Calculated properties

Ge2 Ti1 Zr1 [Cmmm, #65] / PET-OMAD-S (machine-learned potential) (remark: without LO-TO splitting) / maximum zone-center phonon frequency (no LO-TO splitting) 280 cm-1